DFT results

Si, point defect C(Si), sublattice concentration 1/54 | HSE06@PBE | computed largest spacing between adjacent energy levels near the Fermi level: 1.047 eV | computed electronic gap between occupied and empty levels: 1.047 eV [measured: undoped Si (diamond structure, Fd-3m): band gap 1.12 eV]
HfSSe in P3m1 | DFT-LDA | volume: 22.0 Å^3/atom
In6Te2SeS3 in Cm | PET-MAD-S 1.6+D3(BJ) (machine-learned potential) | volume: 29.7 Å^3/atom
ordered Ge₁.₅Si₁.₅N₄ in C2, neutral point defect V(Ge) (site 2 of 2), 28-atom host supercell, chemical potentials taken from the elemental phases | GGA-PBEsol | energy of formation: 8.46 eV
WTe₂, point defect Mo(W) in a sheet, sublattice concentration 1/12 | DFT-LDA (remark: doubtful: it includes the strain energy of another functional's geometry) | substitutional energy: -0.61 eV
WGeSi in Amm2, In substituting for Ge (next to 5 Ge and 5 W), 1 in 8 | GGA-PBEsol | substitutional energy: 1.23 eV
hexagonal CdTe(112̄0) in P6₃mc, film thickness 9.2 Å | PBE+D3(BJ) (remark: doubtful: it includes the strain energy of another functional's geometry) | surface energy σ: 0.34 J/m2
PbF₂, (001)-cut slab, ~8 Å thick, outermost Pb replaced by Sr | GGA-PBEsol | distance between the outermost atomic planes: 6.077 Å
Hf₃ZrMoWN₆ in R3 | r²SCAN | computed VBM–CBM gap: 0.00 eV
Ru, (0001)-cut slab, ~8 Å thick, outermost Ru replaced by Co | GGA-PBEsol | magnetic moment per atom: 0.85 μ_B/atom
PdGa5 in I4/mcm, neutral N interstitial, 24-atom cell, Pd-rich | PET-OMAD-S (machine-learned potential) | energy of formation: 0.45 eV
ZrPtSi in Pnma, (010) surface, 3.9 Å film | GGA-PBEsol | vacuum work function: 4.39 eV
ordered PtGe₀.₂₅Si₀.₇₅ in P2₁/m | PET-OMAD-S (machine-learned potential) | Hill shear modulus: 62.48 GPa | modulus of elasticity (Hill average): 167.9 GPa | Poisson's ratio (Hill): 0.343
ZrSc₂Ru₃P₃ in Amm2 | GGA-PBE (remark: doubtful: the cell and its end members may not have kept one structure) | ΔH_mix relative to ScRuP (P6̄2m) and ZrRuP (P6̄2m): 5.754 meV atom⁻¹
La₂Bi(100) in I4/mmm, film thickness 6.9 Å | PET-OMAD-S (machine-learned potential) | surface energy σ: 0.61 J/m2
HfVNiSi₂(100) in I4̄m2, film thickness 7.5 Å | GGA-PBE | density of states N(E) averaged over approximately EF ± 0.2 eV: 0.918 states/eV per atom